DFT results

compound  space group  theory  remark  energy of formation [eV/atom]  observed
AlNi₂Ti₃  P4/mmm  HSE06  -  -0.33  -
In₄AgCuAu₂Te₈  Amm2  rVV10  doubtful: it includes the strain energy of another functional's geometry  -0.18  -
C10F22  P-1  LDA  doubtful: it includes the strain energy of another functional's geometry  -1.64  -
Ga₄Nb₃Ti  Pmm2  PET-OMat-S (machine-learned potential)  -  -0.35  -
Cu₂La₂O₅  Pbam  PBEsol  -  -2.25  -
manganese diboride  P6/mmm  r²SCAN  doubtful: it includes the strain energy of another functional's geometry  -0.32  formation enthalpy -94.2 kJ/mol (298 K)
FrAg2CuTe2  C2/m  r²SCAN  doubtful: it relaxed to a cell whose proportions differ from the given one's by over 8%  -0.39  -
CuMnZrS4  Imma  PET-OMat-S (machine-learned potential)  -  -0.93  -
MgBa₂As₂  Ibam  HSE06  -  -1.22  -
CaHfPb2O6  F-43m  BEEF-vdW  doubtful: it includes the strain energy of another functional's geometry  -2.07  -
CrAg2  I4/mmm  BLYP  doubtful: it includes the strain energy of another functional's geometry  0.39  -
CaHfSiGeO7  P1  TPSS  doubtful: it includes the strain energy of another functional's geometry  -2.83  -